Calculated properties

GGA-PBEsol gives B3PAsSb (P3m1) a static permittivity of 11.
PET-OMat-S (machine-learned potential) gives ScAlSi (#139) a volume of 17 Å³/atom.
M11 predicts that Rb4HCl3 (#65) (6 GPa) has a calculated band gap of 9.6 eV.
r²SCAN gives Hf3TiCN3 (#123) (constrained to the Hf3ZrCN3 lattice) a calculated band gap of 0.0 eV.